Simulation summary

Formula; Space group; Method; Average volume per atom [Å^3/atom]
CsTaWO6; Ima2, #46; r2SCAN; 15.7
RaPdN2; P2/m, #10; r2SCAN; 21.3
BiGeNbO6; P312, #149; r2SCAN+rVV10; 12.6
Ca3PbO4; Pm-3m; HSE06; 15.0
CaCuH3; Pm-3m, #221; PBE; 9.5
Se3Br2; C2, #5; r2SCAN+rVV10; 29.4
Te2Cl; Pnma; r2SCAN+rVV10; 31.2
LiICl6; R-3, #148; r2SCAN+rVV10; 24.3